With r2SCAN meta-GGA, we obtain for Sn₂CuAg₈ (C2/m, monoclinic) a mean distance from Ag to its 9 nearest neighbours of 2.917 Å.